* Mg2Fe3P (No. 166), neutral magnesium-on-iron antisite defect, 24-atom host supercell, chemical potentials taken from the elemental phases: r²SCAN (remark: not the ground state) formation energy 0.8 eV
* Hf4NiAl (No. 97), neutral hafnium-on-nickel antisite defect, 24-atom host supercell, chemical potentials taken from the elemental phases: LAK (remark: doubtful: it includes the strain energy of another functional's geometry) formation energy 2.2 eV
* Nb2AsP (No. 7), neutral fluorine interstitial defect, 32-atom host supercell, chemical potentials taken from the elemental phases: r²SCAN formation energy -1.5 eV
* TiSi3C4 (Amm2), neutral Si vacancy (site 1 of 2), 64-atom cell, from the pure elements: r²SCAN formation energy 4.9 eV
* Ti2MoPd (No. 225), neutral nitrogen interstitial defect, 32-atom host supercell, chemical potentials taken from the elemental phases: MS0 (remark: doubtful: it includes the strain energy of another functional's geometry) formation energy -0.1 eV
* CaH2F4 (No. 70), neutral fluorine vacancy, 28-atom host supercell, chemical potentials taken from the elemental phases: PBEsol formation energy 6.4 eV
* In3AlN2P2 (No. 38), neutral aluminum vacancy, 32-atom host supercell, chemical potentials taken from the elemental phases: PBEsol formation energy 3.3 eV
* Pb2Cd6Se5Te3 (No. 1), neutral selenium vacancy (site 2 of 5), 32-atom host supercell, chemical potentials taken from the elemental phases: r2SCAN+SOC (remark: doubtful: it includes the strain energy of another functional's geometry) formation energy 2.7 eV
* RuRh2NiAl4 (No. 38), neutral nickel-on-rhodium antisite defect (site 1 of 2), 32-atom host supercell, chemical potentials taken from the elemental phases: r²SCAN formation energy 1.3 eV
* RhPtNiAl3 (No. 99), neutral nickel vacancy, 24-atom host supercell, chemical potentials taken from the elemental phases: MACE-MPA-0 (machine-learned potential) formation energy 1.2 eV
* La2Ag4ZnAl3 (No. 21), neutral lanthanum self-interstitial, 30-atom host supercell, chemical potentials taken from the elemental phases: HSE06 (remark: doubtful: it includes the strain energy of another functional's geometry) formation energy 3.4 eV
* Cd3S2Te (Cm), neutral S vacancy (site 1 of 4), 36-atom cell, from the pure elements: HSE06 formation energy 3.1 eV